DFT results

- Ca5V3O12 (space group P212121): r2SCAN+U energy of bipolar splitting 0.00 eV
- Ba2V3O9 (space group P21): r2SCAN+U energy of bipolar splitting 0.00 eV